LuAs2P in Pm, at the lattice parameters of LaAs2P / WC / D(E) averaged from about 0.2 eV below to about 0.2 eV above E$_{F}$: 0.098 states/eV per atom
MgAgZn$_{2}$ in P4/mmm, lattice parameters set to MgPdZn$_{2}$ values / HSE06 (remark: without LO-TO splitting) / ω$_{max}$(Γ): 286 1/cm
Sn$_{3}$Si$_{2}$Ge in Cm / MACE-MPA-0 (machine-learned potential) / atomic volume: 27.7 Å³ per atom
ordered ZrSi$_{0.75}$Ge$_{1.25}$ in Cm / HSE06 / incompressibility: 126 GPa
10H-ZnS in P63mc, -1.5% biaxial strain in the (11-20) plane / PBEsol / calculated min. direct gap: 2.130 eV; vs measured: unstrained ZnS (zinc blende, F-43m): band gap = 3.7 eV
ordered AlP$_{0.5}$Sb$_{0.5}$ in Pmc2$_{1}$ / PBEsol / calculated band-gap energy: 0.75 eV
MnGaSi in I4/mmm / r²SCAN / unit-cell edge length a: 2.941 Å / c: 18.32 Å / crystallographic density D$_{x}$: 6.403 g cm⁻³ / average nearest-neighbor distance: 2.398 Å
VNb2C2 in R-3m / BEEF-vdW / formation energy from the elements: -0.51 eV atom⁻¹
K$_{2}$NaH$_{3}$F$_{6}$ in C2/m / r²SCAN+D4 / calculated band-gap energy: 7.51 eV
V$_{3}$WSi$_{2}$ in Fmm2, lattice parameters set to Ta$_{3}$WSi$_{2}$ values / LDA / D(E) averaged from about 0.2 eV below to about 0.2 eV above E$_{F}$: 1.183 states/eV per atom
AgHg2GaTe4 in I-42m / LDA / C$_{44}$: 23.47 GPa / Poisson's ratio (Hill): 0.349 / v$_{L}$ (polycrystal): 3.173 km s⁻¹ / transverse wave speed c$_{T}$ in a polycrystalline solid: 1.527 km s⁻¹ / Debye temperature from elastic wave velocities: 161.7 K
LaNbS$_{4}$ in P2/c / r²SCAN / atomic volume: 23.7 Å³ per atom
Mg$_{2}$CdHg$_{2}$Te$_{5}$ in R3m / PBEsol / C$_{33}$: 60.96 GPa / C$_{44}$: 10.76 GPa / Poisson's ratio (Hill): 0.353 / v$_{L}$ (polycrystal): 3.091 km s⁻¹ / transverse wave speed c$_{T}$ in a polycrystalline solid: 1.472 km s⁻¹ / Debye temperature from elastic wave velocities: 152.2 K
Hf2TiNbGe2 in P-4m2 / LDA / D(E) averaged from about 0.2 eV below to about 0.2 eV above E$_{F}$: 0.579 states/eV per atom
Li$_{4}$CaP$_{2}$ in R$\bar{3}$m / PBEsol / isotropically averaged refractive index n(λ → ∞): 2.821 / Δn (n$_{e}$ − n$_{o}$): 0.179
BaSi$_{6}$N$_{8}$O in Imm2, -2.4% isotropic strain within the (001) plane / r²SCAN (remark: without LO-TO splitting) / ω$_{max}$(Γ): 1221 1/cm